## CaScNpO6 (space group P-31c)
r2SCAN shifted to the HSE06 gap results
ordinary refractive index at 589 nm: 2.21
refractive index n_c at 589 nm: 2.01

## orthorhombic Ni4Ca3Ge4 (space group Immm)
r2SCAN results
heat of formation: -0.55 eV atom⁻¹

## orthorhombic Cu3As (space group Pmmn)
r2SCAN results
bandwidth of hyperbolic dispersion: 0.00 eV
avg. Im ε_inter for λ from 800 to 2500 nm: 41

## tetragonal Ga4NiTi5 (space group P4/mmm)
r2SCAN results
NN Ti–Ni separation: 2.62 Å
closest Ga–Ga contact distance: 2.78 Å
closest Ti–Ti contact distance: 2.78 Å